First-principles data

DFT (r2SCAN) gives ordered CdS0.25Se0.75 (space group Pmmm, #47) (in the Sn4SSe3 lattice) (remark: without LO-TO splitting) a highest phonon wavenumber at q = 0 (without LO–TO splitting) of 158 1/cm. DFT (r2SCAN) gives Fr2CuAgTiS4 (space group C222, #21) (uniaxial [010] strain of +1%) (remark: without LO-TO splitting) a highest phonon wavenumber at q = 0 (without LO–TO splitting) of 419 1/cm.